Simulation summary

formula	space group	case	functional	remark	result
Pb3SnTe4	R3m	spin polarisation off	HSEsol	-	heat of formation -0.40 eV per atom
SrCuO2	Cmcm	-	r2SCAN	-	Young's modulus 125 GPa
GePb3Te4	Pm-3m	(100)-oriented surface	band alignment in G0W0 (on r2SCAN's bands)	from the mean of two faces 0.6 eV apart; the crystal distorts in a learned potential	ionization energy (G0W0) 4.96 eV; one-shot GW electron affinity at the most stable facet 4.22 eV
Bi2MnO6Sc	C2/c	-	r2SCAN	-	G 61 GPa; Young's modulus 152 GPa
Pt2Sr3	R-3	-	r2SCAN	-	G 18 GPa; Young's modulus 46 GPa
BrCN3Pr2	Cmmm	-	HSE06	-	theoretical density 5.40 g/cm^3; E_compound − E_competing phases -66 meV per atom
Au3RhZr2	P4mm	(001)-oriented surface	r2SCAN	-	γ_surf 1.66 J/m2
orthorhombic dichromium boride	-	-	r2SCAN	-	largest atom-resolved magnetic moment 1.16 μ_B; magnetisation μ0M 0.00 T; magnitude of the spin polarization at the Fermi level 0.00 %; energy advantage of parallel spin alignment over the best alternative arrangement -11 meV per magnetic atom